DFT results

| compound | space group | method | formation energy [eV/atom] |
|---|---|---|---|
| O6 Os1 Ti2 | No. 60 | r2SCAN | -2.5 |
| Ni4 P2 Sm1 | No. 58 | LDA | -0.9 |
| alpha-EuB2O4 | - | r2SCAN | -2.9 |
| Sc1 Sn1 Y1 | No. 139 | PBEsol | -0.7 |
| B8 Co1 Fe1 | No. 43 | r2SCAN | -0.1 |
| Ag1 F16 Ga15 O16 | No. 3 | r2SCAN+rVV10 | -2.4 |
| B1 Ga1 Ge11 Mn11 O36 | No. 1 | HSE06 | -1.9 |
| Ca1 Hg1 P2 Sn2 | No. 164 | r2SCAN+rVV10 | -0.5 |